DFT results

[r²SCAN-L] B2 Pt1 Rh1 (space group I-4m2), 4.5 GPa: cell volume per atom = 13.2 Å³/atom
[DFT-LDA] C1 Ge1 La1 Si1 W2 (space group P4mm): cell volume per atom = 16.0 Å³/atom
[r²SCAN+D3(BJ)-ATM+SOC] Ag3 Cu1 Mg1 Sc1 (space group R3m): cell volume per atom = 17.7 Å³/atom
[DFT (PBEsol)] lithium hexahydridoplatinate(IV) (Li2PtH6) (space group Fm-3m), (001) in-plane biaxial strain of +1.2%: cell volume per atom = 8.1 Å³/atom